Relaxed structures from a DFT study of Cr on Ge's site at the Lomer edge dislocation in Ge (Fd-3m)

They can include metastable forms and reference structures, such as a clean host or a free molecule. Learned potentials proposed many of the starting structures, and made any amorphous part.

The defect in the dipole's cell (CrGe559, net moment 3.5 μB), relaxed in r2SCAN:
560
Lattice="19.962 -20.1924 -2.0262 19.9653 20.1924 1.9898 0 0 16.0607" pbc="T T T"
Ge 30.615 -4.774 -0.159
Ge 34.822 -4.946 -0.051
Ge 27.774 -0.558 -0.064
Ge 33.45 -0.56 -0.066
Ge 20.056 -18.034 -0.018
Ge 22.157 -16.59 -0.022
Ge 18.181 -16.543 -0.016
Ge 20.496 -12.269 -0.021
Ge 24.504 -12.269 -0.024
Ge 16.593 -12.213 -0.017
Ge 12.659 -12.091 -0.014
Ge 10.646 -10.768 -0.009
Ge 14.666 -10.769 -0.015
Ge 18.565 -10.793 -0.018
Ge 22.503 -10.816 -0.024
Ge 26.568 -10.843 -0.027
Ge 8.643 -6.777 -0.006
Ge 12.638 -6.777 -0.011
Ge 16.516 -6.611 -0.015
Ge 20.393 -6.488 -0.022
Ge 24.431 -6.441 -0.027
Ge 28.572 -6.293 -0.03
Ge 32.651 -6.298 -0.027
Ge 10.641 -5.48 -0.008
Ge 6.778 -5.27 -0.006
Ge 14.506 -5.269 -0.01
Ge 18.353 -5.055 -0.019
Ge 22.333 -5.028 -0.025
Ge 26.399 -4.941 -0.047
Ge 9.394 -1.314 -0.009
Ge 11.886 -1.315 -0.007
Ge 5.64 -0.822 -0.003
Ge 15.64 -0.821 -0.015
Ge 1.615 -0.744 -0.001
Ge 19.672 -0.743 -0.018
Ge 23.711 -0.684 -0.025
Ge 37.509 -0.685 -0.037
Ge 30.614 -3.254 1.909
Ge 19.683 -19.444 1.988
Ge 22.339 -15.156 1.987
Ge 18.365 -15.129 1.99
Ge 20.4 -13.695 1.988
Ge 24.427 -13.735 1.983
Ge 16.521 -13.585 1.991
Ge 10.641 -9.432 1.998
Ge 14.663 -9.429 1.993
Ge 18.564 -9.399 1.99
Ge 22.505 -9.364 1.983
Ge 26.571 -9.34 1.982
Ge 30.609 -9.324 1.976
Ge 8.628 -8.109 2.002
Ge 12.658 -8.108 1.997
Ge 16.591 -7.982 1.993
Ge 20.491 -7.916 1.986
Ge 24.503 -7.911 1.979
Ge 28.578 -7.819 1.97
Ge 10.64 -4.177 1.999
Ge 6.866 -3.908 2.001
Ge 14.415 -3.907 1.996
Ge 18.165 -3.637 1.987
Ge 22.153 -3.593 1.982
Ge 26.274 -3.488 1.969
Ge 34.949 -3.493 1.965
Ge 8.867 -2.603 1.999
Ge 12.413 -2.604 2.001
Ge 5.19 -2.22 2.004
Ge 16.092 -2.219 1.993
Ge 20.047 -2.152 1.989
Ge 24.073 -2.106 1.981
Ge 37.147 -2.107 1.967
Ge 28.241 -1.957 1.954
Ge 32.983 -1.959 1.952
Ge 8.276 1.972 2.002
Ge 13.008 1.971 1.996
Ge 4.111 2.113 2.006
Ge 17.176 2.112 1.993
Ge 21.198 2.156 1.989
Ge 25.143 2.225 1.987
Ge 36.081 2.227 1.976
Ge 28.841 2.59 1.962
Ge 32.385 2.588 1.964
Ge 10.641 3.244 1.999
Ge 6.305 3.498 2.001
Ge 14.98 3.496 1.997
Ge 19.095 3.6 1.994
Ge 23.078 3.645 1.994
Ge 26.84 3.898 1.981
Ge 34.387 3.898 1.973
Ge 30.614 4.166 1.973
Ge 8.622 7.834 1.999
Ge 12.669 7.833 1.997
Ge 16.749 7.92 1.996
Ge 20.758 7.919 1.991
Ge 24.661 7.977 1.985
Ge 28.594 8.101 1.981
Ge 10.645 9.345 1.995
Ge 14.684 9.347 1.996
Ge 18.75 9.371 1.993
Ge 22.689 9.397 1.988
Ge 26.589 9.422 1.986
Ge 24.733 13.58 1.986
Ge 16.827 13.746 1.993
Ge 20.859 13.7 1.992
Ge 22.898 15.133 1.988
Ge 18.923 15.161 1.988
Ge 20.05 -18.037 3.996
Ge 22.153 -16.592 3.992
Ge 18.173 -16.55 3.995
Ge 20.497 -12.268 3.995
Ge 24.504 -12.269 3.991
Ge 16.592 -12.213 3.998
Ge 12.658 -12.093 4.002
Ge 10.646 -10.769 4.006
Ge 14.665 -10.77 4.001
Ge 18.564 -10.793 3.997
Ge 22.503 -10.815 3.992
Ge 26.569 -10.841 3.989
Ge 8.642 -6.777 4.008
Ge 12.639 -6.776 4.003
Ge 16.519 -6.61 4
Ge 20.397 -6.487 3.993
Ge 24.433 -6.445 3.988
Ge 28.561 -6.3 3.979
Ge 32.66 -6.303 3.978
Ge 10.641 -5.48 4.007
Ge 6.777 -5.27 4.009
Ge 14.507 -5.269 4.005
Ge 18.357 -5.055 3.997
Ge 22.339 -5.027 3.991
Ge 26.403 -4.946 3.982
Ge 34.817 -4.95 3.977
Ge 30.611 -4.762 3.962
Ge 9.394 -1.314 4.006
Ge 11.886 -1.315 4.008
Ge 5.635 -0.824 4.011
Ge 15.645 -0.822 4
Ge 1.605 -0.746 4.013
Ge 19.68 -0.745 3.996
Ge 23.727 -0.691 3.989
Ge 37.493 -0.693 3.977
Ge 27.835 -0.558 3.976
Ge 33.39 -0.559 3.973
Ge 7.863 0.555 4.01
Ge 13.418 0.555 4.004
Ge 3.76 0.694 4.012
Ge 17.524 0.693 4.001
Ge 21.571 0.748 3.996
Ge 25.608 0.825 3.991
Ge 35.618 0.826 3.978
Ge 29.366 1.313 3.98
Ge 31.86 1.312 3.981
Ge 10.644 4.78 4.007
Ge 6.439 4.961 4.009
Ge 14.85 4.959 4.004
Ge 18.913 5.033 4.001
Ge 22.89 5.059 3.998
Ge 26.746 5.262 3.986
Ge 34.476 5.263 3.98
Ge 30.612 5.469 3.981
Ge 8.593 6.315 4.006
Ge 12.693 6.313 4.005
Ge 16.824 6.453 4.004
Ge 20.854 6.493 4.001
Ge 24.736 6.606 3.994
Ge 28.616 6.769 3.989
Ge 32.61 6.769 3.983
Ge 14.686 10.848 4.006
Ge 18.75 10.824 4.001
Ge 22.689 10.791 3.996
Ge 26.587 10.763 3.993
Ge 24.662 12.208 3.994
Ge 16.753 12.276 3.999
Ge 20.762 12.272 3.997
Ge 12.681 12.368 3.997
Ge 19.101 16.596 3.997
Ge 23.083 16.551 3.996
Ge 21.206 18.039 3.994
Ge 19.683 -19.444 6.004
Ge 22.338 -15.158 6
Ge 18.363 -15.13 6.001
Ge 20.399 -13.696 6
Ge 24.425 -13.737 5.997
Ge 16.521 -13.585 6.006
Ge 10.642 -9.431 6.013
Ge 14.663 -9.428 6.007
Ge 18.565 -9.398 6.004
Ge 22.506 -9.363 5.999
Ge 26.575 -9.335 5.996
Ge 30.609 -9.326 5.995
Ge 8.628 -8.109 6.016
Ge 12.658 -8.108 6.012
Ge 16.592 -7.982 6.008
Ge 20.493 -7.915 6.002
Ge 24.504 -7.91 5.998
Ge 28.586 -7.812 5.995
Ge 10.64 -4.177 6.014
Ge 6.865 -3.907 6.016
Ge 14.415 -3.907 6.011
Ge 18.168 -3.638 6.003
Ge 22.156 -3.595 5.999
Ge 26.275 -3.491 5.995
Ge 34.948 -3.495 5.991
Ge 30.614 -3.239 5.994
Ge 8.867 -2.603 6.014
Ge 12.413 -2.604 6.016
Ge 5.188 -2.221 6.019
Ge 16.094 -2.219 6.009
Ge 20.05 -2.152 6.006
Ge 24.076 -2.106 6
Ge 37.145 -2.108 5.986
Ge 28.244 -1.962 5.995
Ge 32.98 -1.963 5.992
Ge 8.274 1.971 6.017
Ge 13.009 1.971 6.011
Ge 4.108 2.112 6.02
Ge 17.178 2.111 6.007
Ge 21.203 2.154 6.003
Ge 25.158 2.218 5.998
Ge 36.066 2.22 5.987
Ge 28.84 2.598 5.991
Ge 32.385 2.597 5.993
Ge 10.64 3.243 6.013
Ge 6.303 3.497 6.016
Ge 14.98 3.495 6.012
Ge 19.098 3.598 6.009
Ge 23.085 3.64 6.005
Ge 26.84 3.904 5.997
Ge 34.386 3.905 5.99
Ge 30.613 4.173 5.994
Ge 8.622 7.834 6.014
Ge 12.669 7.833 6.013
Ge 16.75 7.92 6.013
Ge 20.757 7.921 6.006
Ge 24.661 7.977 6.001
Ge 28.595 8.099 5.997
Ge 10.645 9.345 6.011
Ge 14.684 9.346 6.013
Ge 18.749 9.372 6.008
Ge 22.69 9.396 6.003
Ge 26.591 9.421 6.001
Ge 24.731 13.58 6.001
Ge 16.825 13.742 6.007
Ge 20.856 13.7 6.005
Ge 22.894 15.133 6.003
Ge 18.916 15.161 6.004
Ge 20.054 -18.035 8.01
Ge 22.156 -16.59 8.007
Ge 18.18 -16.544 8.007
Ge 20.496 -12.27 8.009
Ge 24.503 -12.27 8.004
Ge 16.592 -12.213 8.014
Ge 12.659 -12.091 8.017
Ge 10.645 -10.769 8.021
Ge 14.666 -10.769 8.015
Ge 18.564 -10.794 8.012
Ge 22.502 -10.817 8.006
Ge 26.568 -10.843 8.003
Ge 8.642 -6.777 8.023
Ge 12.638 -6.776 8.018
Ge 16.518 -6.61 8.014
Ge 20.397 -6.487 8.008
Ge 24.432 -6.445 8.007
Ge 28.562 -6.301 8.011
Ge 32.66 -6.303 8.01
Ge 10.641 -5.48 8.022
Ge 6.776 -5.27 8.024
Ge 14.507 -5.269 8.02
Ge 18.357 -5.055 8.012
Ge 22.339 -5.028 8.01
Ge 26.403 -4.947 8.01
Ge 34.817 -4.949 8.005
Ge 30.611 -4.762 8.027
Ge 9.394 -1.314 8.021
Ge 11.886 -1.315 8.023
Ge 5.635 -0.824 8.027
Ge 15.645 -0.822 8.015
Ge 1.605 -0.747 8.028
Ge 19.681 -0.745 8.012
Ge 23.727 -0.691 8.009
Ge 37.493 -0.693 7.996
Ge 27.835 -0.557 8.013
Ge 33.39 -0.558 8.009
Ge 7.862 0.555 8.024
Ge 13.418 0.555 8.019
Ge 3.76 0.694 8.027
Ge 17.524 0.694 8.015
Ge 21.571 0.748 8.012
Ge 25.608 0.826 8.009
Ge 35.618 0.826 7.996
Ge 29.366 1.314 8.003
Ge 31.86 1.313 8.004
Ge 10.643 4.779 8.021
Ge 6.438 4.961 8.023
Ge 14.849 4.959 8.019
Ge 18.913 5.032 8.015
Ge 22.889 5.06 8.008
Ge 26.746 5.262 8.007
Ge 34.476 5.263 8
Ge 30.611 5.469 8.005
Ge 8.593 6.314 8.021
Ge 12.693 6.313 8.02
Ge 16.824 6.451 8.018
Ge 20.854 6.493 8.012
Ge 24.735 6.606 8.009
Ge 28.615 6.768 8.006
Ge 32.609 6.769 8.001
Ge 18.749 10.823 8.016
Ge 22.687 10.792 8.01
Ge 26.587 10.763 8.007
Ge 14.681 10.854 8.019
Ge 24.661 12.208 8.008
Ge 16.75 12.278 8.017
Ge 20.759 12.273 8.012
Ge 12.669 12.378 8.02
Ge 19.098 16.594 8.014
Ge 23.08 16.551 8.011
Ge 21.203 18.038 8.01
Ge 19.693 -19.442 10.018
Ge 22.339 -15.157 10.016
Ge 18.364 -15.131 10.018
Ge 20.399 -13.696 10.016
Ge 24.426 -13.736 10.012
Ge 16.521 -13.585 10.022
Ge 10.641 -9.431 10.028
Ge 14.663 -9.428 10.022
Ge 18.564 -9.399 10.019
Ge 22.504 -9.365 10.013
Ge 26.57 -9.341 10.01
Ge 30.608 -9.324 10.013
Ge 8.628 -8.109 10.031
Ge 12.658 -8.108 10.027
Ge 16.591 -7.982 10.023
Ge 20.491 -7.917 10.016
Ge 24.502 -7.913 10.016
Ge 28.576 -7.82 10.02
Ge 10.64 -4.177 10.029
Ge 6.866 -3.908 10.031
Ge 14.415 -3.907 10.026
Ge 18.165 -3.637 10.018
Ge 22.153 -3.592 10.016
Ge 26.274 -3.488 10.021
Ge 34.95 -3.492 10.018
Ge 8.867 -2.603 10.029
Ge 12.413 -2.604 10.031
Ge 5.189 -2.22 10.034
Ge 16.092 -2.219 10.024
Ge 20.046 -2.151 10.021
Ge 24.073 -2.105 10.02
Ge 37.148 -2.108 10.006
Ge 28.24 -1.956 10.036
Ge 32.984 -1.959 10.032
Ge 8.275 1.971 10.031
Ge 13.008 1.971 10.026
Ge 4.11 2.113 10.034
Ge 17.175 2.112 10.022
Ge 21.198 2.156 10.017
Ge 25.143 2.227 10.009
Ge 36.079 2.226 9.999
Ge 28.84 2.59 10.02
Ge 32.385 2.589 10.022
Ge 10.64 3.243 10.028
Ge 6.305 3.498 10.031
Ge 14.979 3.495 10.026
Ge 19.095 3.599 10.023
Ge 23.078 3.646 10.015
Ge 26.839 3.899 10.015
Ge 34.387 3.899 10.007
Ge 30.613 4.166 10.015
Ge 8.621 7.834 10.029
Ge 12.668 7.833 10.027
Ge 16.749 7.919 10.024
Ge 20.758 7.918 10.02
Ge 24.66 7.977 10.016
Ge 28.593 8.1 10.012
Ge 10.645 9.345 10.031
Ge 14.683 9.347 10.026
Ge 18.749 9.371 10.023
Ge 22.689 9.396 10.018
Ge 26.589 9.422 10.016
Ge 24.731 13.58 10.016
Ge 16.825 13.743 10.026
Ge 20.855 13.7 10.021
Ge 22.894 15.133 10.019
Ge 18.916 15.161 10.023
Ge 30.615 -3.253 10.078
Ge 20.055 -18.034 12.027
Ge 22.157 -16.59 12.023
Ge 18.177 -16.546 12.026
Ge 20.496 -12.27 12.025
Ge 24.504 -12.269 12.02
Ge 16.593 -12.213 12.029
Ge 12.66 -12.091 12.032
Ge 10.646 -10.769 12.036
Ge 14.666 -10.769 12.031
Ge 18.565 -10.793 12.027
Ge 22.502 -10.817 12.022
Ge 26.568 -10.843 12.019
Ge 8.642 -6.777 12.038
Ge 12.638 -6.777 12.033
Ge 16.516 -6.611 12.029
Ge 20.393 -6.488 12.022
Ge 24.431 -6.442 12.02
Ge 28.571 -6.294 12.019
Ge 32.65 -6.296 12.018
Ge 10.641 -5.48 12.037
Ge 6.778 -5.269 12.039
Ge 14.506 -5.269 12.035
Ge 18.353 -5.055 12.028
Ge 22.332 -5.028 12.025
Ge 26.398 -4.942 12.039
Ge 34.822 -4.946 12.034
Ge 9.394 -1.314 12.036
Ge 11.886 -1.315 12.038
Ge 5.639 -0.823 12.041
Ge 15.64 -0.822 12.03
Ge 1.614 -0.744 12.043
Ge 19.671 -0.742 12.026
Ge 23.71 -0.683 12.023
Ge 37.509 -0.686 12.01
Ge 27.772 -0.555 12.05
Ge 33.448 -0.56 12.05
Ge 7.865 0.555 12.04
Ge 13.416 0.555 12.034
Ge 3.766 0.695 12.042
Ge 17.518 0.694 12.03
Ge 21.561 0.75 12.025
Ge 25.587 0.84 12.013
Ge 35.638 0.837 12.002
Ge 29.357 1.283 12.022
Ge 31.867 1.28 12.023
Ge 10.643 4.78 12.036
Ge 6.439 4.961 12.038
Ge 14.849 4.959 12.034
Ge 18.912 5.033 12.03
Ge 22.89 5.058 12.025
Ge 26.745 5.261 12.021
Ge 34.477 5.262 12.015
Ge 30.612 5.473 12.018
Ge 8.593 6.314 12.037
Ge 12.693 6.313 12.035
Ge 16.823 6.453 12.032
Ge 20.854 6.492 12.029
Ge 24.735 6.606 12.024
Ge 28.614 6.769 12.02
Ge 32.611 6.77 12.015
Ge 14.685 10.849 12.033
Ge 18.75 10.823 12.031
Ge 22.688 10.791 12.025
Ge 26.586 10.763 12.023
Ge 24.661 12.209 12.023
Ge 16.752 12.276 12.035
Ge 20.761 12.272 12.028
Ge 12.678 12.371 12.045
Ge 19.102 16.596 12.031
Ge 23.082 16.551 12.027
Ge 21.206 18.039 12.026
Ge 30.611 -4.771 12.148
Ge 19.693 -19.442 14.036
Ge 22.34 -15.157 14.031
Ge 18.365 -15.131 14.034
Ge 20.4 -13.696 14.032
Ge 24.427 -13.736 14.028
Ge 16.522 -13.585 14.036
Ge 10.641 -9.431 14.043
Ge 14.663 -9.428 14.037
Ge 18.564 -9.398 14.035
Ge 22.504 -9.364 14.029
Ge 26.572 -9.339 14.026
Ge 30.609 -9.321 14.025
Ge 8.628 -8.108 14.047
Ge 12.658 -8.108 14.042
Ge 16.591 -7.982 14.038
Ge 20.491 -7.916 14.032
Ge 24.503 -7.912 14.028
Ge 28.575 -7.817 14.025
Ge 10.64 -4.178 14.044
Ge 6.87 -3.908 14.047
Ge 14.41 -3.908 14.042
Ge 18.152 -3.638 14.033
Ge 22.119 -3.592 14.029
Ge 35.016 -3.451 14.022
Ge 26.207 -3.445 14.024
Cr 30.612 -3.044 14.027
Ge 8.87 -2.603 14.044
Ge 12.411 -2.603 14.046
Ge 5.198 -2.22 14.049
Ge 16.084 -2.218 14.039
Ge 20.026 -2.151 14.035
Ge 24.024 -2.108 14.03
Ge 37.197 -2.111 14.017
Ge 28.191 -1.993 14.022
Ge 33.033 -2 14.024
Ge 8.276 1.972 14.047
Ge 13.008 1.972 14.041
Ge 17.175 2.112 14.038
Ge 21.198 2.157 14.033
Ge 25.145 2.223 14.029
Ge 36.078 2.225 14.017
Ge 28.844 2.591 14.022
Ge 32.381 2.59 14.023
Ge 10.641 3.243 14.044
Ge 6.305 3.498 14.046
Ge 14.979 3.496 14.042
Ge 19.095 3.599 14.039
Ge 23.081 3.643 14.035
Ge 26.841 3.897 14.028
Ge 34.385 3.897 14.021
Ge 30.614 4.17 14.024
Ge 8.622 7.834 14.044
Ge 12.669 7.833 14.043
Ge 16.749 7.92 14.04
Ge 20.758 7.919 14.036
Ge 24.66 7.977 14.031
Ge 28.593 8.101 14.027
Ge 10.645 9.345 14.047
Ge 14.684 9.347 14.042
Ge 18.75 9.371 14.039
Ge 22.689 9.397 14.033
Ge 26.589 9.422 14.031
Ge 24.732 13.58 14.031
Ge 16.827 13.746 14.041
Ge 20.859 13.7 14.035
Ge 22.898 15.134 14.034
Ge 18.922 15.161 14.039
Ge 4.111 2.113 14.05
Ge 13.416 0.556 16.05
Ge 17.519 0.695 16.046
Ge 21.561 0.75 16.043
Ge 25.587 0.838 16.047
Ge 35.638 0.839 16.033
Ge 29.358 1.281 16.022
Ge 31.868 1.28 16.023
Ge 14.849 4.959 16.049
Ge 18.912 5.033 16.046
Ge 22.89 5.058 16.042
Ge 26.745 5.261 16.034
Ge 34.477 5.262 16.027
Ge 30.612 5.473 16.03
Ge 16.823 6.453 16.049
Ge 20.854 6.492 16.045
Ge 24.735 6.606 16.039
Ge 28.614 6.769 16.035
Ge 32.612 6.77 16.03
Ge 18.75 10.824 16.046
Ge 22.688 10.792 16.041
Ge 26.587 10.763 16.038
Ge 14.684 10.85 16.049
Ge 24.661 12.209 16.039
Ge 16.752 12.277 16.047
Ge 20.761 12.273 16.043
Ge 19.136 16.597 16.045
Ge 23.096 16.551 16.042
Ge 21.227 18.039 16.041
Ge 7.865 0.556 16.055
Ge 3.766 0.695 16.058
Ge 10.644 4.78 16.051
Ge 6.439 4.961 16.054
Ge 8.593 6.315 16.052
Ge 12.694 6.313 16.05
Ge 12.681 12.374 16.051
